- Hf4CuP (No. 124), Pd incorporated on the Cu sublattice, 1 in 4: LDA N(E) within ~0.4 eV of EF 0.813 states/eV per atom
- W2Mo3S9Se (Cm), sheet, 2 layers: HISS+SOC calculated direct band gap 1.876 eV, directionally averaged hole effective mass (harmonic mean) 0.891 mₑ
- Cs5Nb2S4Cl9 (No. 71), I incorporated on the Cl sublattice (site 2 of 3), 1 in 18: HSE a-axis lattice constant 7.459 angstrom, unit cell dimension b 10.61 angstrom, lattice parameter c 16.62 angstrom, mean shortest interatomic distance from the doping site 3.028 angstrom, change in average atomic volume 1.856 %
- Pt2PdNi3 (No. 156): GGA-PBEsol E_f 0.04 eV atom⁻¹